Simulation summary

Task: estimate the DFT (r2SCAN) result for Cu at the Σ5 (210)[001] symmetric tilt grain boundary in fcc Al (interstitial, 1.12 solute atoms per nm²).
Answer: shortest Cu-Al distance 2.44 Å and expansion normal to the boundary, relative to the clean one 0.10 Å

Q: What does DFT (r2SCAN) give for Cu substituting for Al at the (211) twin boundary in θ-CuAl2 (with 2.71 solute atoms per square nanometre) (remark: may include another fault beside the boundary)?
A: The shortest Cu-Al distance is 2.44 Å, the shortest Cu-Cu distance is 2.45 Å, the Bader charge of the Cu solute is -0.88 e and the expansion normal to the boundary, relative to the clean one is -0.08 Å.